the gas-phase ion-pair formation e⁻ + ZnHF → ZnH⁺ + F⁻ + e⁻ by PBE0-D3(BJ)//ωB97X-D3(BJ) (remark: not checked against measurements) → thermodynamic threshold energy at 0 K 10.01 eV
gas-phase dissociative ionization e⁻ + TaCl3(OEt) → TaCl2(OEt) + Cl⁺ + 2 e⁻ by PBE0-D3(BJ)//ωB97X-D3(BJ) (remark: not checked against measurements) → thermodynamic threshold energy at 0 K 17.34 eV
gas-phase dissociative ionization e⁻ + Y(OMe) → Y + OCH3⁺ (rearranged) + 2 e⁻ by PBE0-D3(BJ)//ωB97X-D3(BJ) (remark: not checked against measurements; an atom's spin-orbit lowering may be too small) → thermodynamic threshold energy at 0 K 12.30 eV
gas-phase ion-pair formation e⁻ + TeMe(CF3) → Te(CF3)⁻ + CH3⁺ + e⁻ by B2GP-PLYP-D3(BJ)//ωB97X-D3(BJ) (remark: not checked against measurements) → thermodynamic threshold energy at 0 K 9.48 eV
gas-phase dissociative electron attachment e⁻ + Ir(acac)(chd) → Ir(chd)⁻ + acac, acac: acetylacetonato, chd: 1,3-cyclohexadiene by ωB97M-V//ωB97X-D3(BJ) (remark: not checked against measurements) → thermodynamic threshold energy at 0 K 4.54 eV
gas-phase ion-pair formation e⁻ + Fe(C4H6)(CO) → Fe(CO)⁻ + 1,3-C4H6⁺ + e⁻, ligand: butadiene by B2GP-PLYP-D3(BJ)//ωB97X-D3(BJ) (remark: not checked against measurements) → thermodynamic threshold energy at 0 K 10.36 eV
gas-phase dissociative electron attachment e⁻ + ZrCp2Cl → ZrCpCl + Cp⁻ by B2GP-PLYP-D3(BJ)//ωB97X-D3(BJ) (remark: not checked against measurements) → thermodynamic threshold energy at 0 K 2.85 eV
dissociative electron capture by gaseous SiF2(NH2)2 to form the SiF2(NH2)⁻ anion and neutral NH2 by ωB97M-V//ωB97X-D3(BJ) (remark: not checked against measurements) → thermodynamic threshold energy at 0 K 3.28 eV
polar dissociation of an isolated CrO(OH) molecule to CrO⁺ and OH⁻ by electron impact by ωB97M-V//ωB97X-D3(BJ) (remark: not checked against measurements) → thermodynamic threshold energy at 0 K 10.84 eV
gas-phase dissociative ionization e⁻ + MoCpCl → MoCl⁺ + Cp + 2 e⁻ by B2GP-PLYP-D3(BJ)//ωB97X-D3(BJ) (remark: not checked against measurements) → thermodynamic threshold energy at 0 K 12.16 eV
reaction BH(AsH3)(g) + e⁻ → B(AsH3)⁺(g) + H⁻(g) + e⁻ by B2GP-PLYP-D3(BJ)//ωB97X-D3(BJ) (remark: not checked against measurements; a ground state's spin is unsure; a species has a lower, rearranged form; the neutral has a lower form) → thermodynamic threshold energy at 0 K 9.82 eV
the gas-phase ion-pair formation e⁻ + AuMe2(PMe3) → AuMe(PMe3)⁺ + CH3⁻ + e⁻ by B2GP-PLYP-D3(BJ)//ωB97X-D3(BJ) (remark: not checked against measurements) → thermodynamic threshold energy at 0 K 7.94 eV
gas-phase dissociative electron attachment e⁻ + SiPh → Si⁻ + Ph by B2GP-PLYP-D3(BJ)//ωB97X-D3(BJ) (remark: not checked against measurements) → thermodynamic threshold energy at 0 K 2.35 eV
gas-phase ion-pair formation e⁻ + HfCp(NH2)2 → Hf(NH2)2⁺ + Cp⁻ + e⁻ by PBE0-D3(BJ)//ωB97X-D3(BJ) (remark: not checked against measurements) → thermodynamic threshold energy at 0 K 8.73 eV
gas-phase ion-pair formation e⁻ + Ti(SiH3)(OMe)3 → Ti(SiH3)(OMe)2⁺ (rearranged) + OCH3⁻ + e⁻ by B2GP-PLYP-D3(BJ)//ωB97X-D3(BJ) (remark: not checked against measurements; a ground state's spin is unsure) → thermodynamic threshold energy at 0 K 9.70 eV
gas-phase dissociative ionization e⁻ + NiCl2(NHMe2) → NiCl2⁺ + HNMe2 + 2 e⁻ by r2SCAN-D4//ωB97X-D3(BJ) (remark: not checked against measurements; a ground state's spin is unsure) → thermodynamic threshold energy at 0 K 12.77 eV
gas-phase dissociative ionization e⁻ + GaMe3(NH3) → GaMe3⁺ + NH3 + 2 e⁻ by CCSD(T)//ωB97X-D3(BJ) (remark: not checked against measurements) → thermodynamic threshold energy at 0 K 9.36 eV
the gas-phase dissociative electron attachment e⁻ + Mg(NCO)2 → Mg(NCO)⁻ + NCO by CCSD(T)//ωB97X-D3(BJ) (remark: not checked against measurements) → thermodynamic threshold energy at 0 K 3.13 eV
the gas-phase dissociative electron attachment e⁻ + ZrCl3(NEt2) → ZrCl2(NEt2)⁻ + Cl by B2GP-PLYP-D3(BJ)//ωB97X-D3(BJ) (remark: not checked against measurements) → thermodynamic threshold energy at 0 K 4.32 eV
gas-phase electron-impact dissociative ionization e + WOCl2 → WOCl⁺ + Cl + 2e by PBE0-D3(BJ)//ωB97X-D3(BJ) (remark: not checked against measurements; a ground state's spin is unsure) → thermodynamic threshold energy at 0 K 13.17 eV
gas-phase dissociative ionization e⁻ + AlCl3(NCMe) → AlCl2(NCMe) + Cl⁺ + 2 e⁻, NCMe: acetonitrile by CCSD(T)//ωB97X-D3(BJ) (remark: not checked against measurements) → thermodynamic threshold energy at 0 K 18.24 eV
gas-phase dissociative ionization e⁻ + InMe2(acac) → InMe(acac) + CH3⁺ + 2 e⁻, acac: acetylacetonato by B2GP-PLYP-D3(BJ)//ωB97X-D3(BJ) (remark: not checked against measurements) → thermodynamic threshold energy at 0 K 12.54 eV
reaction P(SiH3)2(g) + e⁻ → P(SiH3)(g) + SiH3⁺(g) + 2e⁻ by CCSD(T)//ωB97X-D3(BJ) (remark: not checked against measurements) → thermodynamic threshold energy at 0 K 10.94 eV
the gas-phase dissociative electron attachment e⁻ + SiOF → SiF + O⁻ by CCSD(T)//ωB97X-D3(BJ) (remark: not checked against measurements) → thermodynamic threshold energy at 0 K 4.23 eV